DFT results

| Compound | Symmetry | Case | Method | Remark | Surface energy γ [J/m2] |
|---|---|---|---|---|---|
| Au6CuAl2 | Fmmm | (001) surface, 6.2 Å film | r²SCAN+SOC | doubtful: it includes the strain energy of another functional's geometry | 1.12 |
| Zr4ZnIn (110) | No. 12 | film 3.6 angstroms in thickness | DFT-HSE06 | doubtful: it includes the strain energy of another functional's geometry | 1.71 |
| Cd2OSe (100) | No. 62 | film 9.0 angstroms in thickness | DFT-r2SCAN | - | 0.48 |
| La2Au2Ga (100) | No. 127 | film 15.7 angstroms in thickness | PET-MAD-S 1.6 (machine-learned potential) | - | 1.04 |
| Nb5Bi (100) | No. 65 | film 6.9 angstroms in thickness | AM05 | doubtful: it includes the strain energy of another functional's geometry | 2.00 |
| Sc3MoN4 | P2/c | (010) surface, 12.4 Å film | DFT-PBEsol | - | 2.61 |
| Ga3B2NP4 | R3m | (11-20) surface, 6.9 Å film | WC | doubtful: it includes the strain energy of another functional's geometry | 0.82 |
| Ti5Mo3 (110) | No. 123 | film 11.2 angstroms in thickness | DFT-r2SCAN | - | 2.18 |
| AuGaSe2 | I-42m | (101) surface, 10.3 Å film | PET-OMAD-S (machine-learned potential) | - | 0.29 |
| AgBiF4 (110) | No. 109 | film 10.8 angstroms in thickness | DFT-HSE06 | doubtful: it includes the strain energy of another functional's geometry | 0.19 |
| RuNi3Al4 (110) | No. 123 | film 10.4 angstroms in thickness | r²SCAN+rVV10 | - | 2.11 |
| Fr3As (0001) | No. 194 | film 5.7 angstroms in thickness | HISS | doubtful: it includes the strain energy of another functional's geometry | 0.14 |